Computed values

SiHN(CH3)2* → SiN(CH3)2* + H* on the Si-terminated TaSi2(10-12) surface
functional: harmonic transition-state theory on r²SCAN+rVV10//rev-vdW-DF2
remark: the same calculation in rev-vdW-DF2 missed its lab check on barriers
log10 of the forward rate constant in s⁻¹ (200 °C): 12.6
log10 of the forward rate constant in s⁻¹ (300 °C): 12.9
log10 of the forward rate constant in s⁻¹ (400 °C): 13.1
log10 of the backward rate constant in s⁻¹ (300 °C, per site at unit coverages): 10.0

chd (1,3-cyclohexadiene) adsorbed on Ru(10-11), 0.93 nm² cell, chd: 1,3-cyclohexadiene
functional: rev-vdW-DF2
remark: at best metastable in rev-vdW-DF2
work function (1.1 per nm²): 4.09 eV
mean Bader charge per adsorbate (1.1 per nm²): -0.47 e

melt-quenched amorphous InGaZnO4 (quench rate 270 K/ps), H atom (neighbours Zn at 1.59 Å (which has 3 O), In at 2.08 Å (5 O); nearest O at 2.71 and 2.75 Å) at an O vacancy holding two H (charge 0; as two H on metals; the missing O was bonded to 2 In and 2 Zn; nearest metals Zn at 1.8 Å, Zn at 2.0 Å, In at 2.2 Å, Ga at 3.4 Å and Ga at 3.5 Å)
functional: r2SCAN
remark: such values missed their lab check, which had only other elements; a learned potential made the glass; includes a lasting rearrangement of the glass
quadrupole coupling C_Q of ²H: 0.063 MHz
field-gradient asymmetry η: 0.23

Cl_S in free-standing monolayer penta-PdS2
functional: dielectric-dependent range-separated hybrid r²SCAN
remark: such values missed their lab check
transition level above valence band (+1/0): 0.11 eV
transition level below conduction band (+1/0): 2.65 eV
transition level relative to the vacuum level (+1/0): -6.42 eV
transition level above valence band (0/-1): 2.06 eV
transition level below conduction band (0/-1): 0.70 eV
transition level relative to the vacuum level (0/-1): -4.47 eV

Cl at the coincidence interface of Cu(111) with Ti(0001), one solute atom per 0.66 nm², matched at 4:3 surface cells, rotated by 30°, Ti strained by -0.6% and -0.6%
functional: RPBE
remark: the same calculation in r2SCAN missed its lab check; an idealized interface, with no sites tried inside the Ti; a lower, rearranged form isn't counted; the conductor would break within itself first
Rice-Wang change in the work of separation per solute atom (negative if embrittling) (solute on the Cu fracture surface): -2.14 eV

rutile TiO2, (101) film strained 25% of the way to the lattice of MoO2, space group P1
functional: r²SCAN+rVV10
remark: not checked against measurements; its symmetry isn't settled
share of O in the valence band edge: 0.96
share of Ti in the conduction band edge: 0.96

CoSi2(111) (bare, Si-Co-Si termination), O atom (in CO; bonded to C) of reacted Mo(CO)6 (split into C5MoO5 (on Co and Si) and CO (on Co)), coverage 0.91 per nm²
functional: PBEsol ΔSCF on r²SCAN+rVV10 geometries
remark: its lab check passed, but had no case like this; other products may be lower
core-level O 1s binding energy (from the Fermi level, calibrated to one measured line): 532.02 eV

free-standing (111) slab of polar orthorhombic (Pca21) Hf0.5Zr0.5O2 with 2 cation layers, polar axis c, Hf and Zr in alternate planes, bare
functional: r²SCAN+rVV10
remark: not checked against measurements; includes the effect of the field from its faces' net charge
excess stress per face along the cell's 7.14 Å edge (positive if tensile): 3.74 N/m
excess stress per face perpendicular to the cell's 7.14 Å edge (positive if tensile): 3.55 N/m
magnitude of the shear excess stress per face along the cell's 7.14 Å edge: 0.13 N/m

C6H6 on Si-terminated t-WSi2(112), 1.66 nm² cell
functional: r²SCAN+rVV10//rev-vdW-DF2
remark: not checked against measurements; at best metastable in rev-vdW-DF2; a forced packing, past saturation
mean adsorption energy per adsorbate (negative if bound) (4.8 per nm²): 0.90 eV

hydroxylated α-Al2O3 (0001) facet with bridge-bonded OH at a surface concentration of 15.3/nm², surface O atom (bonded to 2 Al, and to Si of the adsorbate; accepting an H bond from O; 0.1 Å above the adsorbate-free surface's top heavy atom) beside the adsorbed product of the step O-H* + SiH2Cl2 → O-SiH2Cl* + HCl, coverage 0.73 per nm²
functional: r²SCAN+rVV10
remark: the product may have lower forms
shortest bond length O-Al: 1.86 Å
longest bond length O-Al: 2.06 Å
bond length O-Si (to the adsorbate): 1.61 Å
hydrogen-bond length from H to its acceptor (accepted from O): 2.23 Å

the aqueous cleavage of the Ge-Si bond of GeH(OH)2-SiH3 (a cluster model of SiGe) by F⁻, 3 further explicit waters, etchant at 1 mol/L, associative path
functional: ωB97M-V/SMD//B3LYP-D4
remark: this method missed its lab check
Gibbs energy of the product complex relative to the separated reactants (25 °C): -2.7 kJ/mol

gaseous PbBr3⁻, singlet, anion of: lead tribromide
functional: ωB97X-D3(BJ)
harmonic wavenumber (mode 1 of 6 in ascending order): 54 cm-1
harmonic wavenumber (mode 2 of 6 in ascending order): 56 cm-1
harmonic wavenumber (mode 3 of 6 in ascending order): 65 cm-1
harmonic wavenumber (mode 4 of 6 in ascending order): 181 cm-1
harmonic wavenumber (mode 5 of 6 in ascending order): 181 cm-1
harmonic wavenumber (mode 6 of 6 in ascending order): 198 cm-1

α-cristobalite SiO2(101) surface with a single-silanol density of 4.9 nm⁻², reaction O-WF5* + H2O + H2O → O-WF4(OH)* + HF + H2O (co-reactant's ligand exchange; following O-H* + WF6 → O-WF5* + HF; the grafted W is bonded to one O of the surface), 1.63 nm² cell
functional: RPBE//r²SCAN+rVV10
remark: r2SCAN+rVV10 missed its lab check on barriers
activation barrier (from the adsorbed state): 1.07 eV
transition-state energy (relative to the separated reactants): 0.32 eV
reverse barrier (from the adsorbed products): 0.96 eV
overall barrier (largest rise from any state to a later one, desorption included): 1.32 eV

gas-phase oxidative addition Ru(cymene) + NH3 → RuH(cymene)(NH2), cymene: p-cymene
functional: transition-state theory with Eckart tunneling on r²SCAN-D4//ωB97X-D3(BJ) (ωB97X-V for some structures)
remark: the same calculation in ωB97M-V missed its lab check on rates; needs a change of spin, so may be far slower; may be far slower at low pressure
log10 of the rate constant in cm³ molecule⁻¹ s⁻¹ (100 °C, triplet path, high-pressure limit): -9.8
log10 of the rate constant in cm³ molecule⁻¹ s⁻¹ (200 °C, triplet path, high-pressure limit): -10.5
log10 of the rate constant in cm³ molecule⁻¹ s⁻¹ (300 °C, triplet path, high-pressure limit): -10.9
log10 of the rate constant in cm³ molecule⁻¹ s⁻¹ (400 °C, triplet path, high-pressure limit): -11.2

IrNb (No. 51), r2SCAN structure, axes b < c < a
functional: r²SCAN+SOC
mean Fermi velocity: 4.86 ×10⁵ m/s

free-standing slab model of the anatase (I41/amd) TiO2 (100) surface containing 8 cation layers, at +2% biaxial strain, bare
functional: r²SCAN on r²SCAN+rVV10 geometries
remark: not checked against measurements
surface energy (mean of both faces, relative to the equally strained crystal): 0.8 J/m2
magnitude of the difference between its faces' vacuum levels: 0.00 eV

Pca2₁ HfO2 with Ga on 12.5% and Nb on 12.5% of the cation sites, stress-free, one quasi-random Hf24Ga4Nb4O64 cell, lowest unconstrained path found for polarization reversal in 32 formula units
functional: PBEsol
remark: not checked against measurements; the saddle is unconfirmed
switching barrier: 13.0 meV per formula unit

amorphous oxide with a metal composition of In:Ga:Zn = 2:2:1, O atom (bonded to 1 In, 2 Ga and 1 Zn at 1.85 to 2.35 Å), defect-free, quenched sample 1
functional: LAK on r²SCAN geometries
remark: such values missed their lab check; a learned potential made the glass
quadrupole coupling C_Q of ¹⁷O: 2.33 MHz

amorphous ternary oxide containing indium and gallium in a mole ratio of 3 to 1, In atom (bonded to 5 O; to 6 O without the defect; 3.22 Å from the defect) at interstitial H (charge -1; as H on metal; nearest metals In at 1.8 Å, In at 1.9 Å, Ga at 3.1 Å, In at 3.2 Å and In at 3.4 Å)
functional: r2SCAN
remark: not checked against measurements; a learned potential made the glass; usually not the lowest form at this charge; includes a lasting rearrangement of the glass; without the cell's charged background, about 0.2 eV higher per unit of positive charge; with the core hole its sign may differ
initial-state In 1s binding-energy shift (relative to its element's mean in the defect-free film): 0.38 eV
initial-state In 1s binding-energy shift (relative to the same atom without the defect): 0.11 eV

boron nitride (BN) (No. 216), interstitial N (N_i), charge +1, spin 1, about D2d symmetry, nucleus: B with 4 N at 1.53 to 1.58 Å, 2.51 Å from the atom with the most spin, mean of 4 alike
functional: r²SCAN on HSE06 geometries
remark: in a test radical the isotropic part was over 25% off the all-electron value
isotropic ¹¹B hyperfine coupling a: 0.73 MHz
axial ¹¹B hyperfine coupling b (A∥ = a + 2b): 0.87 MHz

polar Pca2₁ Hf0.5Zr0.5O2 with cation-site Ta and anion-site N fractions of 3.12% and 1.56% respectively, stress-free, one quasi-random Zr16Hf15TaO63N cell
functional: HSE06
mean static permittivity (at fixed strain): 23.1
static permittivity along the long axis a (at fixed strain): 19.9
static permittivity along b (at fixed strain): 25.0
static permittivity along the polar axis c (at fixed strain): 24.6

gaseous CrCl2, name: chromium dichloride
functional: B2GP-PLYP-D3(BJ)//ωB97X-D3(BJ)
remark: not checked against measurements
adiabatic ionization energy: 9.65 eV
vertical electron affinity: 2.18 eV
adiabatic electron affinity: 2.60 eV
anion vertical detachment energy: 2.73 eV

gaseous Sn(SH)3, name: tris(sulfanyl)tin
functional: ωB97X-D3(BJ)
zero-point energy: 0.756 eV
lowest harmonic wavenumber: 74 cm-1
highest harmonic wavenumber: 2749 cm-1

CH3CH_ads on molybdenum (111)
functional: RPBE//rev-vdW-DF2
remark: the same calculation in rev-vdW-DF2 missed its lab check
formation energy (against CH4(g) and H2(g)): 1.85 eV

C (Fd-3m), in shear on (111) along [-1-12], other stresses relaxed
functional: HSE06 on r²SCAN geometries
remark: on a coarse k-mesh that may miss the band edges
band gap (at r2SCAN's highest stress): 0.84 eV

Ni12Zr2P7 (No. 174), r2SCAN structure
functional: PBEsol
mean Fermi velocity: 1.79 ×10⁵ m/s

AgMgLa (No. 189), r2SCAN structure
functional: LAK + Boltzmann transport with a constant relaxation time
remark: the same calculation in r2SCAN missed its lab check on Hall coefficients for a constant mean free path
ordinary weak-field Hall coefficient at 295 K (negative if electron-like) (field along a): 1.63 ×10⁻¹⁰ m³/C
ordinary weak-field Hall coefficient at 295 K (negative if electron-like) (field along c): 8.93 ×10⁻¹⁰ m³/C
ordinary weak-field Hall coefficient at 295 K (negative if electron-like) (averaged over directions): 4.06 ×10⁻¹⁰ m³/C

[Hf(C5H7O2)(OH)(H2O)4]²⁺ dissolved in water, pentagonal bipyramidal, singlet, ligand bound by 2 carbonyl O; ligand, in any protonation state: acetylacetonate
functional: ωB97M-V/SMD//B3LYP-D4 with no outer waters
HOMO energy: -9.416 eV
LUMO energy (may be a diffuse state): 0.064 eV
continuum solvation energy: -851.0 kJ/mol
dipole moment (about the center of mass): 12.67 D

aqueous-phase reaction between H3PO4 and GeCl3(OGeH3) forming P(O)(OH)2(OGeCl3) and GeH3(OH), undissociated molecules at 1 mol/L in pure water, no explicit solvent
functional: PBE0-D3(BJ)/SMD//B3LYP-D4
remark: checked against only a few measurements
Gibbs energy of reaction at 25 °C: 23.9 kJ/mol

pristine Cu(111), reaction HCOOH → O2CH* + H* (by O-H scission), 0.88 nm² cell, gas at 10 Pa
functional: transition-state theory on rev-vdW-DF2//r²SCAN+rVV10
remark: this method missed its lab check on sticking probabilities; assumes that the H is carried off
log10 of the net rate per site in s⁻¹, ignoring competing reactions (150 °C): 0.0
log10 of the net rate per site in s⁻¹, ignoring competing reactions (250 °C): 0.2
log10 of the net rate per site in s⁻¹, ignoring competing reactions (350 °C): 0.4
log10 of the net rate per site in s⁻¹, ignoring competing reactions (450 °C): 0.5

3-atom Al cluster on bare Ti-terminated TiN(111), lowest flat-lying form
functional: PBEsol
remark: the slab's magnetism may be an artefact
shortest Al-Al distance within the cluster: 2.66 Å
shortest distance to a surface Ti atom: 2.68 Å
net Bader charge on the cluster: -1.26 e
net Hirshfeld spin moment on the cluster: 0.0 μB
adhesion energy against the free cluster frozen in this shape (positive if bound): 8.57 eV

wurtzite gallium mononitride, F-vacancy pair (F_N–V_Ga), net spin 2 μB at charge +1 and 1 μB at charge 0
functional: r2SCAN
remark: the spin is unsure; such values missed their lab check
emission width at 0 K (electron capture at charge +1): 0.31 eV